DFT results

We ran r2SCAN+rVV10 on a-Ti0.74Hf0.19Ba0.07O1.93 (remark: a learned potential made the glass; this method failed its lab check; its conductivities tend to be low) and found that its Allen–Feldman κ at 600 K is 1.16 W/m-K.

When a-Ge20Sb26Se54 is calculated with r2SCAN+rVV10 (remark: a learned potential made the glass; this method failed its lab check; its conductivities tend to be low), the Allen–Feldman κ at 600 K is 0.160 W/m-K.

We ran r2SCAN+rVV10 on amorphous Si81Y14Al5 oxynitride with 19% N (remark: a learned potential made the glass; this method failed its lab check; its conductivities tend to be low) and found that its Allen–Feldman κ at 600 K is 1.07 W/m-K.

When a-In0.53Ga0.18Zn0.15Sn0.14O1.495 is calculated with r2SCAN+rVV10 (remark: a learned potential made the glass; this method failed its lab check; its conductivities tend to be low), the Allen–Feldman κ at 600 K is 0.921 W/m-K.

We ran r2SCAN+rVV10 on a-C0.8B0.15Si0.05 (mass density 2.049 g cm⁻³) (remark: a learned potential made the glass; this method failed its lab check; its conductivities tend to be low) and found that its Allen–Feldman κ at 100 K is 0.441 W/m-K, its Allen–Feldman κ at 150 K is 0.774 W/m-K, its Allen–Feldman κ at 200 K is 1.09 W/m-K, its Allen–Feldman κ at 250 K is 1.36 W/m-K, its Allen–Feldman κ at 400 K is 1.93 W/m-K and its Allen–Feldman κ at 500 K is 2.15 W/m-K.

When a-Mg0.36Al0.35Hf0.29O1.465 is calculated with r2SCAN+rVV10 (remark: a learned potential made the glass; this method failed its lab check; its conductivities tend to be low), the Allen–Feldman κ at 100 K is 0.417 W/m-K, the Allen–Feldman κ at 150 K is 0.637 W/m-K, the Allen–Feldman κ at 200 K is 0.804 W/m-K, the Allen–Feldman κ at 250 K is 0.925 W/m-K, the Allen–Feldman κ at 400 K is 1.12 W/m-K and the Allen–Feldman κ at 500 K is 1.18 W/m-K.

When amorphous Ge45Sb18Te37 is calculated with r2SCAN+rVV10 (remark: a learned potential made the glass; this method failed its lab check; its conductivities tend to be low), the Allen–Feldman κ at 600 K is 0.167 W/m-K.

When a-Al0.73Si0.27O1.635 is calculated with r2SCAN+rVV10 (remark: a learned potential made the glass; this method failed its lab check; its conductivities tend to be low), the Allen–Feldman κ at 600 K is 1.52 W/m-K.